Task: estimate the WC result for SnPtO4 (space group Fdd2).
Answer: energy relative to the composition-weighted average of PtO2 and SnO2 in their Pnnm forms 31.39 meV atom⁻¹